Calculated properties

According to r²SCAN, a Ga atom (bonded to 4 O; 3.24 Å from the defect) at an O vacancy (charge +2; the missing O was bonded to 1 In, 1 Ga and 1 Zn; nearest metals Zn at 2.4 Å, In at 2.9 Å, Ga at 3.2 Å, Ga at 3.3 Å and Ga at 3.4 Å) in amorphous In-Ga-Zn oxide (In:Ga:Zn = 1:3:2) (remark: such values missed their lab check; a learned potential made the glass) has a ⁷¹Ga quadrupolar coupling constant C_Q of -28.6 MHz and a quadrupolar asymmetry of 0.87. According to HSE06, Sc,F-codoped t-HfO2 (P42/nmc) with 6.25% Sc on the cation sublattice and 3.12% F on the anion sublattice (stress-free, one quasi-random Hf30Sc2O62F2 cell) (remark: not checked against measurements) has a pseudocubic lattice parameter, shortest axis of 5.064 Å, a length of the middle pseudocubic axis of 5.070 Å and a longest pseudocubic lattice constant of 5.200 Å. According to r²SCAN+rVV10, HfO2 in the tetragonal P42/nmc phase with 6.25% silicon substitution on the cation sublattice (clamped to the polar phase's (001) plane at +2% biaxial strain, in its own lowest orientation, one quasi-random Hf30Si2O64 cell) (remark: the tetragonal cell is distorted, and is tetragonal only on average) has a ⟨Z*⟩ of Si of 3.92 e, a ⟨Z*⟩ of Hf of 5.10 e and a ⟨Z*⟩ of O of -2.51 e. According to rev-vdW-DF2 on r²SCAN+rVV10 geometries, the reaction Si-O + HF → Si-F + H-O of one molecule with one Si-O bond in H-free a-SiO_xC_y with 9 at.% C (cell composition Si42C10O64) (at one 1.61 Å bond picked as typical, with the attacked Si bonded to 4 O, and the leaving O to 2 Si at an angle of 122° to the bond) (remark: barely checked against measurements; the glass is a bond-switching model; probably about 0.2 eV too low, to judge by coupled cluster on molecules; the attacked bond doesn't fully break) has an energy of the activated complex relative to the free gas and the bare glass of 0.78 eV and a barrier height from the molecule's lowest-energy configuration adjacent to the bond of 1.16 eV. At the r²SCAN level, an O atom (bonded to 2 In, 1 Ga and 1 Zn at 1.94 to 2.32 Å) in low-density a-InGaZnO4 model with ρ = 4.75 g·cm⁻³ (defect-free, quenched sample 3) (remark: such values missed their lab check; a learned potential made the glass) shows a C_Q(¹⁷O) of 1.94 MHz and a quadrupolar asymmetry of 0.42. At the r²SCAN+rVV10 level, pseudomorphic Au on Mo(110) (2 monolayers) shows a work function (WF) of 5.15 eV, a shortest distance between the first layer and substrate Mo atoms of 2.86 Å, an atoms-in-molecules (AIM) charge per atom of the first layer of -0.25 e, an abs(ms) per atom in the topmost layer, Hirshfeld partitioning of 0.00 μ_B and a surface-layer d-band centre with respect to the Fermi level of -3.79 eV. According to PBE0-D3(BJ)/SMD//B3LYP-D4 with 12 explicit outer waters, the reaction [MnCl(H2O)5]²⁺(aq) + Cl⁻(aq) ⇌ [MnCl2(H2O)4]⁺(aq) + H2O (remark: the same calculation in ωB97M-V/SMD missed its lab check; the method's mean absolute error on like measurements is 2.2 log units) has a log K for binding at 25 °C of -1.4. At the r²SCAN level, hydrogen interstitial (H_i) in a-In-Ga-Zn-O with In:Ga:Zn = 1:1:2 (162-atom sample no. 7) (remark: a learned potential made the glass; not checked against measurements) shows an E_mean over all O sites − E_min (lowest found), charge state +1 of 0.85 eV and a σE over all O sites, q = +1 of 0.38 eV. According to RPBE//rev-vdW-DF2, CCHCHCC* → CHCHC* + C2* on Mo(321) has an activation energy (Ea) relative to the adsorbed reactant state of 1.03 eV. At the r²SCAN ΔSCF on r²SCAN+rVV10 geometries level, a C atom (in C3H10NSi; bonded to 3 H and Si; one of 3 alike) of reacted SiMe3(NHSiMe3) (split into C3H9Si (on Si) and C3H10NSi (on Si)) on bare Si(100) p(2×2) surface with tilted dimers (coverage 0.85 per nm²) (remark: its lab check passed, but had no case like this; other products may be lower) shows a binding energy Eb of the carbon 1s level with respect to the vacuum level of the surface without adsorbates (calibrated to one measured line) of 288.90 eV. At the RPBE on r²SCAN geometries level, Ir on Ta's site in amorphous TaN (mean over sites) (remark: not checked against measurements; a learned potential made the glass; some hops don't start from their lowest state; sites were chosen for an easy hop of the host's atom) shows a vacancy-mediated migration barrier into an adjacent Ta vacancy of 0.51 eV. At the r²SCAN level, amorphous Ga-Zn-O (Ga:Zn = 1:1) containing one interstitial O2 molecule (at a site beside a void where it rests at charge 0 as a triplet O2 molecule, with O bonded to no metal, and O bonded to no metal, Fermi level at the conduction band minimum, against O2 gas) (remark: a learned potential made the glass; not checked against measurements, and a related check on crystals missed; without dispersion; one site in one model) shows an E_form, charge state 0 of 0.74 eV, an E_form, charge state -1 of 0.13 eV and an E_form, charge state -2 of -0.36 eV. According to transition-state theory on rev-vdW-DF2//r²SCAN+rVV10, the reaction Hf(OtBu)4 → C16H35HfO4* + H* (by C-H scission; Hf(OtBu)4 = tetrakis(tert-butoxo)hafnium) at a full inhibitor layer of ethanol (bound by EtOH → C2H5O* + ½ H2; 6.7 per nm²) on bare W(110) surface (1.48 nm² cell, gas at 10 Pa) (remark: not checked against measurements; a product has no bond to the surface, and might desorb; an unconfirmed saddle; with estimated vibrations) has a common logarithm of the rate coefficient for the reverse process (per second) at 250 °C of 5.9. According to PBEsol on r²SCAN geometries, the model's 2 O atoms bonded to two Hf in the amorphous HfO2 in a stack of Ti3AlC(001)/amorphous HfO2/Ti3AlC(001) (remark: atoms' shifts narrowly missed their lab check; one small model of the interface; the stack's own moments are left out; the shift's zero is unsure by a few tenths of an eV) has a mean O 1s binding energy shift in the initial-state approximation, relative to the average binding energy in amorphous HfO2 at 3–5.5 Å from the metal of -0.45 eV, a lower end of the range of initial-state O 1s XPS shifts relative to the mean line 3 to 5.5 Å away from the metal in amorphous HfO2 of -0.77 eV and a maximum initial-state contribution to the O 1s binding-energy shift, measured from the mean line 3 to 5.5 Å into the amorphous HfO2 from the metal of -0.14 eV. According to r²SCAN+rVV10, the reaction Ru(tmm)(CO)3 → Ru(tmm)(CO)2* + CO* (Ru(tmm)(CO)3 = tricarbonyl(trimethylenemethane)ruthenium) at a full inhibitor layer of hexanethiol (bound by HexSH → C6H13S* + ½ H2; 6.1 per nm²) on bare Cu(111) (1.48 nm² cell) (remark: not checked against measurements; a surface atom is drawn up, over an unknown barrier; from a constrained structure, not a true saddle) has an ETS relative to the separated reactants of 8.33 eV, an activation barrier relative to the adsorbed state of 8.64 eV and a ΔETS = ETS(with inhibitor) − ETS(without inhibitor), best site on each surface of 9.08 eV. At the ωB97M-V//ωB97X-D3(BJ) level, gaseous VOF (name: fluorooxovanadium) (remark: the singlet is spin-contaminated, so the true gap is probably about twice this) shows a ΔE(triplet → singlet) excluding zero-point energy of 0.41 eV. At the optB88-vdW//r²SCAN+rVV10 level, the reaction Hf(MeCp)2Me(OMe) → C14H19HfO* + H* (by C-H scission; Hf(MeCp)2Me(OMe) = methoxo(methyl)bis(methylcyclopentadienyl)hafnium) at a full inhibitor layer of butanal (bound by butanal → C4H7O* + ½ H2; 3.8 per nm²) on bare Ru(0001) (1.57 nm² cell) (remark: not checked against measurements; a product has no bond to the surface, and might desorb; the inhibitors move aside, over an unknown barrier) shows an adsorbed-product state energy with respect to the isolated reactants of 0.40 eV. At the HSE06 level, an N vacancy near the interface of a SiO2 layer on the polar faces of GaN (1.3 Å into the GaN from interface 1, the Ga face, (0001), of GaN against SiO2, at a site bonded to 4 Ga) (remark: one site in one model; shallow levels aren't counted; the defect moves or rebonds away from this site; includes a wider rearrangement of the stack) shows a thermodynamically stable charge state for EF at the GaN valence band maximum of 3 e and a charge state with the lowest formation energy for EF at the CBM of GaN of -1 e. At the PW6B95-D3(BJ)//ωB97X-D3(BJ) level, an intermediate of the gas-phase ligand exchange MoOCl4 + AlI3 → MoOCl3I + AlClI2 (singlet, with both the old and the new bonds) (remark: not checked against measurements) shows an enthalpy at 298 K with respect to the infinitely separated reactants of -79.8 kJ mol⁻¹. At the HSE06 on r²SCAN geometries level, an O atom (bonded to 4 In; 3.18 Å from the defect) at interstitial H (charge +1; as a hydroxyl; nearest metals In at 2.5 Å, In at 2.6 Å, In at 2.8 Å, In at 2.9 Å and In at 2.9 Å) in amorphous indium gallium oxide with an atomic In:Ga ratio of 3:1 (remark: such values missed their lab check; a learned potential made the glass) shows a C_Q(¹⁷O) of -2.71 MHz. According to HSE06 (relaxed in HSE06), the V_O+H complex in a-GaZnO with Ga:Zn = 1:2 (mean over sites) (remark: a learned potential made the glass; not checked against measurements; the RPA puts such levels lower in energy; some of its traps are shallow in r2SCAN, and may ionise in a larger cell) has a (1-/1+) transition level below the conduction band of -0.35 eV and a thermodynamic transition level ε(+1/-1) measured downwards from the CBM, after any downhill hop in each charge state of -0.42 eV. According to r²SCAN-D4//ωB97X-D3(BJ), the bimolecular gas-phase abstraction step OH + Zn(C2H5)2 → H2O + Zn(CH3CH)(C2H5) has a heat of reaction ΔH at 298 K of -102.0 kJ mol⁻¹. According to transition-state theory on optB88-vdW//r²SCAN+rVV10, the reaction O-H* + Ru(EtCp)2 → O-Ru(EtCp)* + EtCpH (Ru(EtCp)2 = bis(ethylcyclopentadienyl)ruthenium) at a full inhibitor layer of ethanol (bound by EtOH + OH* → C2H5O* + H2O; 5.4 per nm²), less one molecule per cell, on non-crystalline Al2O3 with 7.2 surface OH groups per square nanometer (1.11 nm² cell, gas at 10 Pa) (remark: not checked against measurements; no saddle was found; one patch of a glass that a learned potential made; the products lie above the transition state; the slab has a lower form; with estimated vibrations) has a log10 of the probability of reaction per gas-surface collision at 250 °C of -19.7. According to ωB97M-V//ωB97X-D3(BJ), the gas-phase dissociation iPr-amd⁺ (rearranged) → CH3CHNC(CH3)NCH(CH3)2⁺ + CH3 (parent molecule: the neutral radical of the N,N'-diisopropylacetamidinato ligand) (remark: not checked against measurements) has a dissociation energy (T = 0 K) of 3.59 eV.